Q: What does r2SCAN+rVV10 give for monoclinic Sr3Th2ZrAs6 (C2/m, No. 12)?
A: The Zr quadrupolar coupling constant CQ (absolute value) is 0.548 MHz and the highest Zr NQR frequency is 0.152 MHz.

Q: What does r2SCAN give for tetragonal LuUCu4Si4 (P4/mmm, No. 123)?
A: The Cu quadrupolar coupling constant CQ (absolute value) is 7.27 MHz and the highest Cu NQR frequency is 3.99 MHz.